First-principles data

| crystal | space group | theory | hole mass (harmonic mean over directions) [m_e] |
|---|---|---|---|
| AuZn2AlTe4 | I-42m | mBJ | 0.406 |